Simulation summary

PBEsol on rescaled r2SCAN geometries gives an unsupported 0.62-nm-thick nanosheet with (010) faces, made of TiSi₂ (Fddd) (a < b < c, 9 atomic layers thick, both surfaces Si-terminated and cut 0.72 Å above the next Ti layer, ordered N adlayer of 4.9 atoms/nm² on the top surface) (remark: this method missed its lab check on elements' work functions; partly reconstructed from the ideal cut) a work function (mean of the top and bottom faces) of 5.07 eV. RPBE//r2SCAN+rVV10 gives Pd(111) slab, initially bare, with F surface coverage of 22.9 atoms per square nanometre (0.79 nm² surface cell) (remark: a rebuilt layer, which a real surface needn't reach; r2SCAN+rVV10 missed its lab check on level shifts; r2SCAN+rVV10's magnetism here may be an artefact) a work function of 5.93 eV and a change in work function from the unmodified surface of 0.90 eV. rev-vdW-DF2 gives NH₃/RuAl(110), Al/Ru-terminated surface (surface cell area 1.01 nm²) (remark: at best metastable in rev-vdW-DF2) a work function (6.9 per nm²) of 2.53 eV and a mean Bader charge per adsorbate (6.9 per nm²) of -0.04 e. RPBE//r2SCAN+rVV10 predicts that initially bare ZrN(100), after replacing 9.5 N per nm² by O (0.84 nm² cell) has a work function of 3.43 eV and a change in work function from the unmodified surface of 1.30 eV. rev-vdW-DF2 predicts that Ir(100) bearing a Cp adlayer (surface cell area 1.86 nm²) has a work function (0.5 per nm²) of 5.22 eV, a mean Bader charge per adsorbate (0.5 per nm²) of -0.10 e, a work function (1.1 per nm²) of 4.74 eV, a mean Bader charge per adsorbate (1.1 per nm²) of -0.15 e, a work function (1.6 per nm²) of 4.36 eV and a mean Bader charge per adsorbate (1.6 per nm²) of -0.20 e. PBEsol on rescaled r2SCAN geometries predicts that an unsupported nanowire of diameter 0.81 nm with its axis along [100], made of Al₃Zr (I4/mmm) (D0_23, 12-atom axial repeat (Al₉Zr₃)) (remark: this method missed its lab check on elements' work functions) has a work function of 3.89 eV. PBEsol on rescaled r2SCAN geometries gives an unsupported 3.05-nm-thick nanosheet with (101̄0) faces, made of TaN (P6̄m2) (24 atomic layers thick, inequivalent surfaces, Ta termination on top) (remark: this method missed its lab check on elements' work functions) a work function (mean of the top and bottom faces) of 5.45 eV. RPBE//r2SCAN+rVV10 gives initially bare W(110), after adsorbing 3.5 S per nm² (0.85 nm² cell) (remark: r2SCAN+rVV10 missed its lab check on level shifts) a work function of 4.61 eV and a change in work function from the unmodified surface of -0.04 eV. DFT (r2SCAN) predicts that an unsupported 1.94-nm-thick nanosheet with (101̄0) faces, made of Al₃Ir (P6₃/mmc) (16-layer slab, Al-terminated on both sides) (remark: this method missed its lab check on elements' work functions; partly reconstructed from the ideal cut) has a work function of 4.33 eV. RPBE on rescaled r2SCAN geometries predicts that an unsupported nanowire of diameter 0.58 nm with its axis along [100], made of HfSi₂ (Cmcm) (Hf₂Si₄ per period, 6 atoms in total) (remark: this method missed its lab check on elements' work functions) has a work function of 3.78 eV. rev-vdW-DF2//r2SCAN+rVV10 predicts that Cu(100) slab, initially bare, with F surface coverage of 1.0 atoms per square nanometre (1.01 nm² surface cell) (remark: r2SCAN+rVV10 missed its lab check on level shifts) has a work function of 5.06 eV and a change in work function from the unmodified surface of 0.30 eV. rev-vdW-DF2 predicts that an adlayer of HfCp on Si-terminated HfSi(210) (axes b < c < a) (surface cell area 2.14 nm²) (remark: at best metastable in rev-vdW-DF2; a forced packing, past saturation) has a work function (5.6 per nm²) of 2.99 eV and a mean Bader charge per adsorbate (5.6 per nm²) of 0.16 e.